Computed values

Formula	System	Functional	Remark	Initial-state O 1s core-level binding energy shift relative to the O average in the defect-free film [eV]	O 1s BE shift (initial state only, same atom, defective minus pristine) [eV]
low-density a-InGaZnO₄ (ρ = 4.75 g/cm³)	O atom (bonded to 1 In, 1 Ga and 1 Zn; 3.46 Å from the defect) at interstitial H (charge -1; as H on metal; nearest metals Ga at 1.5 Å, Ga at 3.2 Å and In at 4.0 Å)	DFT (r2SCAN)	not checked against measurements; a learned potential made the glass; usually not the lowest form at this charge; without the cell's charged background, about 0.2 eV higher per unit of positive charge; with the core hole its sign may differ	-0.42	-0.01